Simulation summary

Formula	Symmetry	Case	Theory	Result	measured
γ-TiAl	-	-3% biaxial strain in the (001) plane	optB88-vdW	electronic density of states near the Fermi level (within about 0.2 eV) 0.923 states/eV per atom; mean Fermi speed 3.715 10⁵ m/s; free-carrier plasma energy averaged over all directions 5.147 eV; Drude plasma frequency for light polarized in the basal plane 5.293 eV; c-axis Drude plasma frequency 4.841 eV; product of resistivity and electron mean free path, averaged over directions 8.204 10⁻¹⁶ Ω m²	-
AlCu	No. 129	-	LDA	electronic density of states near the Fermi level (within about 0.2 eV) 0.219 states/eV per atom; mean Fermi speed 9.786 10⁵ m/s	-
B2 MgPd	-	+2% biaxial strain in the (001) plane, other dimensions held	PBEsol	electronic density of states near the Fermi level (within about 0.2 eV) 0.421 states/eV per atom; free-carrier plasma energy averaged over all directions 7.497 eV; Drude plasma frequency for light polarized in the basal plane 7.751 eV; c-axis Drude plasma frequency 6.961 eV; product of resistivity and electron mean free path, averaged over directions 8.248 10⁻¹⁶ Ω m²; ρλ perpendicular to the c-axis 8.037 10⁻¹⁶ Ω m²	-
fcc Pb	-	at 2 GPa	r²SCAN+rVV10	electronic density of states near the Fermi level (within about 0.2 eV) 0.459 states/eV per atom; mean Fermi speed 15.39 10⁵ m/s	-
NiCu2Al	F-43m	-	LDA	electronic density of states near the Fermi level (within about 0.2 eV) 0.394 states/eV per atom; mean Fermi speed 8.216 10⁵ m/s	-
WMo2Ru	Fm-3m	-	PBE	electronic density of states near the Fermi level (within about 0.2 eV) 1.304 states/eV per atom; mean Fermi speed 3.537 10⁵ m/s; arithmetic mean of the Voigt and Reuss shear moduli 89.24 GPa; Hill Young's modulus EH 241.2 GPa; C11 357.3 GPa; C12 227.3 GPa	-
TaMoN2	P-6m2	-	r2SCAN	electronic density of states near the Fermi level (within about 0.2 eV) 0.458 states/eV per atom; mean Fermi speed 4.680 10⁵ m/s; free-carrier plasma energy averaged over all directions 5.318 eV; Drude plasma frequency for light polarized in the basal plane 5.223 eV; c-axis Drude plasma frequency 5.503 eV; product of resistivity and electron mean free path, averaged over directions 8.816 10⁻¹⁶ Ω m²	-
Ti4CN3	Pm-3m	-	r2SCAN	electronic density of states near the Fermi level (within about 0.2 eV) 0.352 states/eV per atom	-
TaGa3	I4/mmm	-	PBE	electronic density of states near the Fermi level (within about 0.2 eV) 0.189 states/eV per atom	-
TiNbC	No. 160	-	optB88-vdW	electronic density of states near the Fermi level (within about 0.2 eV) 0.767 states/eV per atom; mean Fermi speed 3.187 10⁵ m/s	-
Li3Ga2	R-3m	-	PBEsol	electronic density of states near the Fermi level (within about 0.2 eV) 0.184 states/eV per atom; free-carrier plasma energy averaged over all directions 5.671 eV; Drude plasma frequency for light polarized in the basal plane 5.890 eV; c-axis Drude plasma frequency 5.204 eV; product of resistivity and electron mean free path, averaged over directions 15.23 10⁻¹⁶ Ω m²; ρλ perpendicular to the c-axis 14.10 10⁻¹⁶ Ω m²	-
face-centered cubic Pt	-	-	r2SCAN	electronic density of states near the Fermi level (within about 0.2 eV) 1.738 states/eV per atom; mean Fermi speed 4.390 10⁵ m/s; free-carrier plasma energy averaged over all directions 8.883 eV; product of resistivity and electron mean free path, averaged over directions 3.592 10⁻¹⁶ Ω m²	plasma energy = 6.6 eV (300 K, infrared Drude fit)
Ti4V2CN	No. 164	on the lattice of Ti4Al2CN	PBEsol	electronic density of states near the Fermi level (within about 0.2 eV) 1.216 states/eV per atom	-
ZrTa2C3	No. 164	-	PBE	electronic density of states near the Fermi level (within about 0.2 eV) 0.284 states/eV per atom	-
CuNi2Si	No. 225	on the lattice of LiNi2Si	r2SCAN	electronic density of states near the Fermi level (within about 0.2 eV) 0.472 states/eV per atom; mean Fermi speed 6.550 10⁵ m/s; maximum spin magnetic moment on a single atom 0.000 Bohr magnetons	-
MoTaC2	P-3m1	on the lattice of MoVC2	LDA	electronic density of states near the Fermi level (within about 0.2 eV) 0.509 states/eV per atom; mean Fermi speed 4.273 10⁵ m/s	-